Calculated properties

r²SCAN gives Sc3RhCo2 (I4/mmm, tetragonal) (at 3 GPa) a volume of 15.6 Å^3/atom.